DFT results

formula; case; theory; remark; result
a-InGaZnO4 (cooling rate 3 K/ps); "Zn atom (bonded to 4 O; 2.65 Å from the defect) at interstitial H (charge +1; as a hydroxyl; nearest metals Ga at 2.4 Å, In at 2.6 Å, Zn at 2.7 Å, Zn at 2.7 Å and Ga at 2.9 Å)"; r²SCAN; "such values missed their lab check; a learned potential made the glass"; "quadrupole coupling C_Q of ⁶⁷Zn -15.0 MHz; field-gradient asymmetry η 0.49"
a-In–Ga–Zn–O with cation ratio In:Ga:Zn = 3:1:2; "Zn atom (bonded to 4 O; 3.96 Å from the defect) at an O vacancy (charge 0; the missing O was bonded to 2 In, 1 Ga and 1 Zn; nearest metals Ga at 1.5 Å, In at 1.9 Å, Zn at 2.0 Å, In at 2.6 Å and Ga at 3.0 Å)"; LAK on r2SCAN geometries; "such values missed their lab check; a learned potential made the glass"; quadrupole coupling C_Q of ⁶⁷Zn 13.4 MHz